First-principles data

reactant complex of the gas-phase ligand exchange Sc(acac)3 + AlH3 → ScH(acac)2 + AlH2(acac), singlet; acac: acetylacetonate | PW6B95-D3(BJ)//ωB97X-D3(BJ) (remark: not checked against measurements) | enthalpy at 298 K relative to the separated reactants: -108.3 kJ/mol
hydroxylated monoclinic HfO₂(1̄11) surface (2.3 terminal OH/nm², 2.3 bridging OH/nm²), C atom (in C5CrO5; bonded to O and Cr; C-O 1.14 Å, C-Cr 1.93 Å; one of 4 alike) of the adsorbed product of the step Cr(CO)6 → Cr(CO)5* + CO, at a coverage of 0.76/nm² | r2SCAN ΔSCF on r2SCAN+rVV10 geometries (remark: not checked against measurements; the product may have lower forms; less sure, as electrons probably drifted into a level that the hole pulls down) | core-level C 1s binding-energy shift (relative to C bonded to O and Cr in gaseous Cr(CO)6): -1.19 eV | final-state (screening) part of the C 1s shift (relative to C bonded to O and Cr in gaseous Cr(CO)6): -0.98 eV
amorphous InGaZnO4 of low density (5.53 g/cm³), O atom (bonded to 1 In, 1 Ga and 1 Zn; to 1 In, 1 Ga and 2 Zn without the defect; 2.25 Å from the defect) at an O vacancy (charge +2; the missing O was bonded to 1 In, 1 Ga and 2 Zn; nearest metals Zn at 1.5 Å, Ga at 2.3 Å, In at 2.4 Å, Ga at 3.2 Å and Zn at 3.3 Å) | r2SCAN (remark: not checked against measurements; a learned potential made the glass; without the cell's charged background, about 0.2 eV higher per unit of positive charge; with the core hole its sign may differ) | initial-state O 1s binding-energy shift (relative to its element's mean in the defect-free film): -0.22 eV | initial-state O 1s binding-energy shift (relative to the same atom without the defect): 0.22 eV
the reactant complex of the gas-phase ligand exchange TaH2Br3 + AlH3 → TaH3Br2 + AlH2Br, singlet | ωB97X-D3(BJ) | Al-Br distance (bond that the reaction forms): 3.48 Å | Al-Br Mayer bond order (bond that the reaction forms): 0.00
bond-cleaving attack of HF, accompanied by H₃PO₄, on the Si–N bond of the Si3N4 cluster model Si(NH₂)F₂-NHSiH₃ in water, with 3 extra water molecules treated explicitly, 1 mol L⁻¹ preassembled etchant, via an associative pathway | PBE0-D3(BJ)/SMD//B3LYP-D4 (remark: this method missed its lab check; probably overstates the barrier, as another protonated group would leave first; ωB97M-V's Si-N barriers are far below those from measured etch rates) | Gibbs energy barrier at 25 °C (largest rise from the reactants or any minimum reached first): 82.3 kJ/mol | log10 of the Eyring rate per bond in s⁻¹ (25 °C, 1 mol/L of preassociated etchant): -1.6
otherwise H-passivated Si(111) surface, reaction Si3H8(g) → SiH(SiH3)2* + H* (dissociative adsorption) at two neighbouring top atoms (bare Si and bare Si), periodic surface cell, 1.15 nm² | r2SCAN+rVV10 | length of the new Si-Si bond in the product: 2.36 Å | length of the new H-Si bond in the product: 1.49 Å
aqueous etch step in which H2O cleaves the Si-Si bond of Si(OH)₃-Si(SiH₃)(GeH₃)₂ (cluster model of SiGe), microsolvated by 3 additional waters, in pure water, associative channel | r2SCAN-D4/SMD//B3LYP-D4 (remark: this method missed its lab check) | Gibbs energy barrier at 25 °C (largest rise from the reactants or any minimum reached first): 71.1 kJ/mol | log10 of the Eyring rate per bond in s⁻¹ (25 °C, in pure water): 0.3
gallium mononitride, potassium-for-gallium substitution (K_Ga), charge -1, spin 1/2, about Cs symmetry, nucleus: Ga with 4 N at 1.93 to 1.94 Å, 1.94 Å from the atom with the most spin, mean of 2 alike | HSE06 | quadrupole coupling eQVzz/h of ⁶⁹Ga: 17.1 MHz | field-gradient asymmetry η: 0.55 | net spin on the atom (in its Voronoi cell): -0.008 electrons | net s spin on the atom (in its PAW sphere): -0.005 electrons | net p spin on the atom (in its PAW sphere): -0.013 electrons | net d spin on the atom (in its PAW sphere): 0.007 electrons
reaction AlH3(N(CH3)3)* → AlH2(N(CH3)3)* + H* on Al-terminated Al3Ta(110) precovered with 7.2 Br per nm², cell cross-section 1.4 nm^2 | RPBE//rev-vdW-DF2 (remark: the surface itself rearranges; the layer has a lower arrangement that the search missed; may include a further rebuilding of the surface; the reactant is unbound in this method, so this means little) | activation barrier from the adsorbed reactant: 1.05 eV
RuAl(110)/FE-Hf₀.₅Zr₀.₅O₂(001) (Pca2_1)/RuAl(110) junction at zero bias (short circuit), 8 cation planes thick, ordered alloy, CsCl-type RuAl strained to fit the film, abrupt single-domain model, polarization counted from cubic fluorite, with 1/2 O removed for each outermost cation at its top interface, polarized away from the top interface, at the interface that the polarization points away from | r2SCAN+rVV10 (remark: not checked against measurements) | areal density of contacts from the film's Zr to the electrode's Ru: 7.6 per nm² | shortest length of contacts from the film's Zr to the electrode's Ru: 2.56 Å | mean length of contacts from the film's Zr to the electrode's Ru: 3.23 Å | areal density of contacts from the film's Hf to the electrode's Ru: 6.3 per nm² | shortest length of contacts from the film's Hf to the electrode's Ru: 2.59 Å | mean length of contacts from the film's Hf to the electrode's Ru: 3.13 Å
amorphous In-Ga-Zn oxide (In:Ga:Zn = 3:2:1), In atom (bonded to 6 O at 2.07 to 2.29 Å) (the lower in coupling of 2 such), defect-free, quenched sample 5 | r2SCAN with semicore states (remark: such values missed their lab check, which had only other elements; a learned potential made the glass) | quadrupole coupling C_Q of ¹¹⁵In: -283 MHz
amorphous indium zinc oxide with an atomic In:Zn ratio of 2:1, O atom (neighbours Zn at 2.17 Å (which has 5 O), In at 2.27 Å (5 O), In at 2.28 Å (5 O), In at 2.30 Å (5 O), In at 2.31 Å (6 O); 2.33 Å from the defect) at an O vacancy (charge 0; the missing O was bonded to 3 In; nearest metals In at 1.7 Å, In at 2.3 Å, In at 2.5 Å, In at 3.0 Å and In at 3.2 Å), broadening width 1 eV, energies corrected to reproduce the experimental peak in ZnO | LAK with a full core hole on r2SCAN geometries (remark: such values missed their lab check; a learned potential made the glass; the structure isn't a minimum in HSE06) | onset of the O K-edge absorption (where the cross-section reaches 0.25 Mb): 531.37 eV | centroid of the O K-edge absorption (over 528 to 548 eV): 537.97 eV | peak energy of the O K-edge absorption (1st of 3 peaks): 533.5 eV | peak energy of the O K-edge absorption (2nd of 3 peaks): 539.3 eV | peak energy of the O K-edge absorption (3rd of 3 peaks): 541.7 eV
surface reaction CH₃OH_ads → CH₃O_ads + H_ads on Ir(211) with 9.1 × 10¹⁴ cm⁻² of preadsorbed CO, cell cross-section 1.09 nm^2 | r2SCAN+rVV10//rev-vdW-DF2 (remark: the same calculation in rev-vdW-DF2 missed its lab check on clean surfaces' barriers) | activation barrier from the adsorbed reactant: 0.86 eV | reverse activation barrier from the separately adsorbed products: 0.48 eV | energy of the transition state less that on the clean surface, both relative to the gas: 0.48 eV
gas-phase reaction MoCl5 + Si(OH)(NH2)3 → Mo(OSi(NH2)3)Cl4 + HCl, second reactant: a molecular model of a silanol on nitride; surface modeled: silicon nitride | ωB97M-V//ωB97X-D3(BJ) (remark: not checked against measurements; the new group bends back onto the metal, which a surface may not allow) | reaction enthalpy at 298 K: -100.2 kJ/mol | Gibbs energy of reaction at 100 °C and 1 bar: -79.2 kJ/mol | Gibbs energy of reaction at 200 °C and 1 bar: -73.1 kJ/mol | Gibbs energy of reaction at 300 °C and 1 bar: -67.0 kJ/mol | Gibbs energy of reaction at 400 °C and 1 bar: -60.8 kJ/mol
bare Ag(111), ordered monolayer of the phosphonic acid C12H24F3O3P (R-PO(OH)2 → RPO3H* + ½ H2, R = 12,12,12-trifluorododecyl) | r2SCAN+rVV10 on rev-vdW-DF2 geometries (remark: not checked against measurements; a small difference, which magnifies errors) | reaction energy per added molecule (on going from 3.47 to 3.97 per nm², negative if favourable): -3.2 eV | reaction energy per added molecule (on going from 3.97 to 4.63 per nm², negative if favourable): -2.2 eV
clean, distorted cubic TaN(100) surface, surface Ta atom (bonded to 5 N, and to Br of the adsorbate; 0.5 Å below the adsorbate-free surface's top heavy atom; one of 2 alike) beside reacted Br2 (split into 2 × Br (on Ta)), at a coverage of 0.65/nm² | r2SCAN ΔSCF on r2SCAN+rVV10 geometries (remark: its lab check passed, but had no case like this; the thin slab distorts; the surface is metastable, as it has a lower form; the slab is probably too thin, so it may be 0.4 eV off; its calibration, in a metal, may not carry over; other products may be lower) | core-level Ta 4f7/2 binding energy (from the Fermi level, calibrated to one measured line): 24.00 eV